Q: What does r2SCAN+rVV10 give for the band of the bend of OH bonded to Hf (one mode per cell) at the reacting site before the step O-H* + TiCl4 → O-TiCl3* + HCl on hydroxylated m-HfO2(-111) surface (OH coverage: 2.3 nm⁻² terminal, 2.3 nm⁻² bridging) (1.3 nm² surface cell) (remark: not checked against measurements)?
A: The surface-normal component of the infrared intensity per cell is 23 km/mol.

Task: estimate the ωB97M-V/SMD//B3LYP-D4 with 12 explicit outer waters result for the monocation [Co(C2H3O2)(OH)(H2O)4]⁺ in water solution (octahedral, singlet, ligand bound by 1 carboxyl O; ligand, in any protonation state: acetate).
Answer: net IAO charge on the outer-sphere waters 0.35 e